Simulation summary

DD-r²SCANH with spin-orbit coupling gives TlPaF₆ [R3̄m, #166] a calculated E_gap of 8.2 eV.

an optimally tuned hybrid with spin-orbit coupling predicts that LaTeCl [P4/nmm] has a calculated E_gap of 1.2 eV.

hybrid DFT (HSE06) gives Rb₆SnI₁₀ [P3̄1c, #163] a calculated E_gap of 1.4 eV.

hybrid DFT (HSE06) predicts that TlBO2 [R32] has a calculated E_gap of 1.6 eV.